DFT results

We ran rev-vdW-DF2 on the reaction Hf(CH3)2Cp2* → Hf(CH2)(CH3)Cp2* + H* on Hf/N-terminated HfN(100) (remark: this method puts whole depositions too far uphill; an adsorbed state has a lower form, perhaps behind a barrier) and found that its energy change of the surface reaction, each species adsorbed on its own is -0.39 eV. When Br trapped at a vacancy of Ni in Ni2Al3 [P-3m1] (Br next to 7 Al, including the vacancy's formation, Br taken from HBr with release of H2, removed Ni referred to the pure element) is calculated with RPBE on rescaled r2SCAN geometries (remark: not checked against measurements), the E_sol (no ZPE) is 4.36 eV and the energy of dissolution (r2SCAN ZPVE included) is 4.37 eV. When Si_i in 4H-silicon carbide (4H polytype, charge +1, spin 1/2, about C1 symmetry, nucleus: C with 4 Si at 1.87 to 1.90 Å, 6.64 Å from the atom with the most spin) is calculated with HSE06 hybrid DFT (remark: this charge is never the stable one; probably depends on the cell's size; sensitive to the k-mesh), the ∫(ρ↑ − ρ↓) dV over the atom's Voronoi cell is 0.013 electrons and the s-orbital spin population in the atom's PAW sphere is 0.004 electrons. We ran r2SCAN on r2SCAN+rVV10 geometries on a surface Hf atom (bonded to 6 O, and to Cl of the adsorbate; 1.9 Å below the adsorbate-free surface's top heavy atom; one of 2 alike) beside reacted Si2Cl6 (split into Cl4Si2 (on O) and 2 × Cl (on Hf)) on hydroxylated monoclinic HfO2(-111), with 2.3 terminal OH, 2.3 bridging OH and 2.3 H2O per nm² (coverage 0.76 per nm²) (remark: other products may be lower) and found that its Bader atomic charge q(Hf) in the electronic ground state is 2.65 e, its Hf Bader charge (core-hole state, incl. hole charge) is 2.78 e and its range (max − min) of Hf 4f7/2 shifts over like atoms in the initial-state approximation is 0.20 eV. We ran r2SCAN meta-GGA on a Ga atom (bonded to 4 O; 2.65 Å from the defect) at an O vacancy with one H 3.0 Å away (charge -1; as H on metal; the missing O was bonded to 3 Ga; the metals nearest to the vacant site are Ga at 1.0 Å, Ga at 1.8 Å, Ga at 2.5 Å, Ga at 3.0 Å and Ga at 3.2 Å) in amorphous Ga2O3 (a-Ga2O3) (remark: not checked against measurements; a learned potential made the glass; metals trap two of the electrons; includes a lasting rearrangement of the glass; without the cell's charged background, about 0.2 eV higher per unit of positive charge; with the core hole its sign may differ) and found that its Ga 1s binding energy shift in the initial-state approximation, relative to the Ga mean in the pristine film is -0.17 eV and its defect-induced initial-state shift in the Ga 1s binding energy of the same atom is -0.12 eV. We ran HSE06 hybrid DFT on the V_Al–Zn_Al center in sapphire (aluminum oxide) (charge -2, spin 1, about C1 symmetry, nucleus: Al with 6 O at 1.80 to 2.06 Å, 1.87 Å from the atom with the most spin) and found that its ²⁷Al CQ is 1.93 MHz, its ηQ is 0.46, its ∫(ρ↑ − ρ↓) dV over the atom's Voronoi cell is -0.005 electrons, its s-orbital spin population in the atom's PAW sphere is -0.002 electrons and its p-orbital spin population in the atom's PAW sphere is -0.004 electrons. We ran r2SCAN meta-GGA on the Hf_Zr–Cl_O center in monoclinic zirconium dioxide (charge +1, on the O site with 3 Zr at 2.05 to 2.16 Å) and found that its QTAIM charge of a single O atom 4.9 Å away from the defect centre is -1.35 e, its QTAIM charge of a single O atom 5.0 Å away from the defect centre is -1.34 e and its QTAIM charge of a single O atom 5.4 Å away from the defect centre is -1.34 e. When N on O's site next to a vacancy of Mg in MgO [Fm-3m] (charge -1, spin 1, about C2v symmetry, nucleus: O with 6 Mg at 2.09 to 2.11 Å, 3.01 Å from the atom with the most spin, mean of 2 alike) is calculated with r2SCAN on HSE06 geometries (remark: in a test radical the isotropic part was over 25% off the all-electron value), the ¹⁷O A_iso is 1.74 MHz and the A_dip(¹⁷O) (A∥ = A_iso + 2A_dip) is -0.10 MHz.